Calculated properties

An yttrium dopant on a bismuth site in bismuth oxytelluride [I4/mmm, #139] (site fraction 1/10) was studied in r2SCAN, where its density of states within about 0.4 eV of the Fermi level equals 0.023 states/eV per atom.
Within TM, fcc platinum is found to have a density of states within about 0.4 eV of the Fermi level of 1.525 states/eV per atom.
Within r2SCAN+SOC, a neutral gold vacancy in LaAu$_{2}$Zn$_{2}$ [I4/mmm, #139] (supercell of 25 atoms) is found to have a density of states within about 0.4 eV of the Fermi level of 0.539 states/eV per atom.
Within PBEsol, a selenium dopant on a tellurium site in indium antimony telluride [P-3m1, #164] (site fraction 1/8) is found to have a density of states within about 0.4 eV of the Fermi level of 0.358 states/eV per atom.
A fluorine dopant on a boron site in Mg$_{2}$Ir$_{5}$B$_{2}$As [P4/mbm, #127] (site fraction 1/12) was studied in r2SCAN+SOC, where its density of states within about 0.4 eV of the Fermi level equals 0.272 states/eV per atom.
A 2D slab of Nb$_{3}$WSe$_{8}$ was studied in r2SCAN, where its density of states within about 0.4 eV of the Fermi level equals 0.496 states/eV per atom.
F substituting for C (next to 2 Hf, 1 Mo and 3 Zr) in HfZr2MoC4 [P-1] (1 in 16) was studied in PBEsol, where its density of states within about 0.4 eV of the Fermi level equals 0.311 states/eV per atom.
A tungsten dopant on a molybdenum site in VMoSb$_{4}$ [Cm, #8] (site fraction 1/6) was studied in mBEEF, where its density of states within about 0.4 eV of the Fermi level equals 0.491 states/eV per atom.
A neutral Ti vacancy in ZrTiFe2 [P4/mmm] (32-atom cell) was studied in PBEsol (remark: doubtful: the average over energy may be far from the value at the Fermi level itself, and can even change the other way), where its density of states within about 0.4 eV of the Fermi level equals 0.699 states/eV per atom.
Within r2SCAN, In substituting for Ge (4-fold site) in Sc2Ni4GaGe3 [P-4m2] (1 in 12) is found to have a density of states within about 0.4 eV of the Fermi level of 0.616 states/eV per atom.
CaPtSi [P2$_{1}$3, #198] was studied in LDA, where its density of states within about 0.4 eV of the Fermi level equals 0.314 states/eV per atom.
Within HISS, Y$_{5}$Ir$_{2}$Pb [Fmmm, #69] is found to have a density of states within about 0.4 eV of the Fermi level of 0.718 states/eV per atom.
In6CP2 [P-1] was studied in r2SCAN, where its density of states within about 0.4 eV of the Fermi level equals 0.266 states/eV per atom.
Within PBEsol, a neutral iridium vacancy (site 1 of 3) in Sr$_{2}$Ir$_{5}$Ge$_{4}$ [Fmmm, #69] (supercell of 33 atoms) is found to have a density of states within about 0.4 eV of the Fermi level of 0.398 states/eV per atom.
A neutral cobalt-on-nickel antisite defect in LaCoNi [P-6m2, #187] (supercell of 24 atoms) was studied in r2SCAN, where its density of states within about 0.4 eV of the Fermi level equals 0.960 states/eV per atom, its spin polarisation near the Fermi level equals -38.71 %, its net spin moment of the cell equals 11.12 μB and its largest spin moment on one atom equals 1.454 μB.
Within PBEsol, a neutral palladium vacancy (site 4 of 5) in Sc$_{3}$Pd$_{12}$Sn [P4/mmm, #123] (supercell of 32 atoms) is found to have a density of states within about 0.4 eV of the Fermi level of 0.579 states/eV per atom.
Within r2SCAN, TiPt$_{2}$Cu [P4/mmm, #123] is found to have a density of states within about 0.4 eV of the Fermi level of 0.404 states/eV per atom.
YScPd [Pnma, #62] was studied in r2SCAN, where its density of states within about 0.4 eV of the Fermi level equals 1.027 states/eV per atom.
NdVO4 [I41/amd] was studied in r2SCAN, where its density of states within about 0.4 eV of the Fermi level equals 0.474 states/eV per atom, its spin polarisation near the Fermi level equals 100 % and its largest spin moment on one atom equals 2.669 μB.
TaIr$_{3}$Si$_{2}$ [P4/mmm, #123] was studied in r2SCAN+D3(BJ), where its density of states within about 0.4 eV of the Fermi level equals 0.428 states/eV per atom.
Within r2SCAN+SOC, CaPtGe [Imm2] is found to have a density of states within about 0.4 eV of the Fermi level of 0.364 states/eV per atom.
Zr4InSiC2 [P-6m2] was studied in SG4, where its density of states within about 0.4 eV of the Fermi level equals 0.363 states/eV per atom.
Hf$_{2}$AlN MAX phase was studied in r2SCAN, where its density of states within about 0.4 eV of the Fermi level equals 0.327 states/eV per atom.
A neutral palladium self-interstitial in Y$_{4}$Pd$_{3}$Cu [Pmm2, #25] (supercell of 32 atoms) was studied in r2SCAN+SOC, where its density of states within about 0.4 eV of the Fermi level equals 0.637 states/eV per atom.
Within HSE06, Ba$_{6}$Pt$_{2}$Au [P-31m, #162] is found to have a density of states within about 0.4 eV of the Fermi level of 0.588 states/eV per atom.
Within HSE12, Ni substituting for Cu in Ta4CuGa [I422] (1 in 4) is found to have a density of states within about 0.4 eV of the Fermi level of 0.452 states/eV per atom.
Within r2SCAN, a neutral iridium-on-gallium antisite defect (12-fold site) in ZrIrGa$_{5}$ [P4/mmm, #123] (supercell of 28 atoms) is found to have a density of states within about 0.4 eV of the Fermi level of 0.275 states/eV per atom.
Ga substituting for B in CaPt3B [P-6m2] (1 in 6) was studied in PBEsol, where its density of states within about 0.4 eV of the Fermi level equals 0.245 states/eV per atom.
Within MS1, a neutral germanium-on-magnesium antisite defect in MgLaRu$_{2}$Ge$_{2}$ [P4mm, #99] (supercell of 24 atoms) is found to have a density of states within about 0.4 eV of the Fermi level of 0.430 states/eV per atom.
Within r2SCAN+SOC, Sc$_{5}$Si$_{2}$Bi [Fmmm, #69] is found to have a density of states within about 0.4 eV of the Fermi level of 1.063 states/eV per atom.
Within SCAN, an indium dopant on a lead site (6-fold site) in shandite-type Rh$_{3}$Pb$_{2}$S$_{2}$ (site fraction 1/8) (remark: doubtful: the average over energy may be far from the value at the Fermi level itself, and can even change the other way) is found to have a density of states within about 0.4 eV of the Fermi level of 0.436 states/eV per atom.
ordered Ta$_{0.5}$Nb$_{0.5}$W$_{2}$ [P-1, #2] was studied in r2SCAN, where its density of states within about 0.4 eV of the Fermi level equals 0.454 states/eV per atom, its shear modulus (Hill average) equals 124.4 GPa, its Young's modulus (Hill average) equals 323.9 GPa, its energy of mixing from TaW2 and NbW2 in the Cmcm structure equals 0.354 meV/atom, its Poisson's ratio (Hill average) equals 0.302 and its longitudinal speed of sound in a polycrystal equals 5.092 km/s.